{"formula": "Zr2NO", "sg": "No. 166", "case": "10 GPa", "xc": "PBEsol", "change in volume [%]": -3.901}
{"formula": "CrNbCSi", "sg": "No. 160", "case": "4.5 GPa", "xc": "PBEsol", "change in volume [%]": -2.152}